r²SCAN gives Al2CuAgS4 (I-42m) a lattice thermal conductivity along the most conductive direction at 300 K (BTE, r2SCAN) of 4.06 W/m·K.
r2SCAN+rVV10 gives Th3N4 (R-3m) a lattice thermal conductivity along the most conductive direction at 300 K (BTE, r2SCAN) of 6.92 W/m·K.
r2SCAN+rVV10 gives InCdSbTe (R3m) a lattice thermal conductivity along the most conductive direction at 300 K (BTE, r2SCAN) of 5.54 W/m·K and an isotope effect P = κ_pure/κ_nat − 1 on the lattice thermal conductivity at 300 K in vdW-corrected r2SCAN of 1.08 %.
r²SCAN predicts that ZnCu2SiTe4 (I-4) (temperature: 300) has a lattice thermal conductivity along the most conductive direction at 300 K (BTE, r2SCAN) of 7.87 W/m·K, a r2SCAN-BTE orientationally averaged lattice thermal conductivity at 300 K in the isotopically pure limit of 8.00 W/m·K, a fractional four-phonon contribution to the inverse lifetime of heat-carrying phonons at 300 K from Boltzmann transport theory at the r2SCAN level of 13.4 %, a phonon MFP at 50% of cumulative κ_L at 300 K from the Boltzmann transport equation with r2SCAN of 128.6 nm, a r2SCAN phonon thermal conductivity in the a direction at 300 K from Boltzmann transport theory of 7.87 W/m·K and a lattice thermal conductivity along the b axis at 300 K (BTE, r2SCAN) of 7.87 W/m·K.
r²SCAN gives Lu3AlO6 (R-3) a lattice thermal conductivity along the most conductive direction at 300 K (BTE, r2SCAN) of 11.96 W/m·K.
As measured, Bi2Te3 (R-3m) has a thermal conductivity of 2 W/(m K) (single crystal, 2.3e+19 carriers per cm³, in the basal plane, 300 K, n-type). r2SCAN+rVV10 predicts that α-Bi2Te3 (temperature: 300, grain: 20) has a lattice thermal conductivity along the most conductive direction at 300 K (BTE, r2SCAN) of 2.21 W/m·K, a r2SCAN-BTE orientationally averaged lattice thermal conductivity at 300 K in the isotopically pure limit of 1.73 W/m·K, a fractional four-phonon contribution to the inverse lifetime of heat-carrying phonons at 300 K from Boltzmann transport theory at the r2SCAN level of 8.9 %, a phonon MFP at 50% of cumulative κ_L at 300 K from the Boltzmann transport equation with r2SCAN of 24.2 nm, a r2SCAN phonon thermal conductivity in the a direction at 300 K from Boltzmann transport theory of 2.21 W/m·K and a lattice thermal conductivity along the b axis at 300 K (BTE, r2SCAN) of 2.21 W/m·K.
r²SCAN gives TaCuO3 (C2/m) (temperature: 300) a lattice thermal conductivity along the most conductive direction at 300 K (BTE, r2SCAN) of 4.95 W/m·K, a r2SCAN-BTE orientationally averaged lattice thermal conductivity at 300 K in the isotopically pure limit of 3.09 W/m·K, a fractional four-phonon contribution to the inverse lifetime of heat-carrying phonons at 300 K from Boltzmann transport theory at the r2SCAN level of 17.2 %, a phonon MFP at 50% of cumulative κ_L at 300 K from the Boltzmann transport equation with r2SCAN of 46.0 nm, a r2SCAN phonon thermal conductivity in the a direction at 300 K from Boltzmann transport theory of 3.45 W/m·K and a lattice thermal conductivity along the b axis at 300 K (BTE, r2SCAN) of 2.52 W/m·K.
r²SCAN predicts that GaAlN2 (P3m1) has a lattice thermal conductivity along the most conductive direction at 300 K (BTE, r2SCAN) of 213.34 W/m·K.